Simulation summary

Q: What does DFT-LDA give for CdSn3Se4 (Pm-3m)?
A: The polycrystalline longitudinal sound velocity is 3.919 km/s, the polycrystalline transverse sound velocity is 2.079 km/s and the Θ_D (elastic) is 238.4 K.

Q: What does SevenNet-l3i5 (machine-learned potential) give for LiHfPdIn (F-43m)?
A: The polycrystalline longitudinal sound velocity is 3.769 km/s, the polycrystalline transverse sound velocity is 1.704 km/s and the Θ_D (elastic) is 221.1 K.

Q: What does PET-OMat-S (machine-learned potential) give for ZrRhCoAl (F-43m) (remark: not the ground state)?
A: The polycrystalline longitudinal sound velocity is 5.553 km/s, the polycrystalline transverse sound velocity is 2.689 km/s and the Θ_D (elastic) is 364.4 K.

Q: What does DFT (PBEsol) give for TaNbAu3 (Cmcm)?
A: The polycrystalline longitudinal sound velocity is 4.059 km/s, the polycrystalline transverse sound velocity is 1.898 km/s and the Θ_D (elastic) is 247.3 K.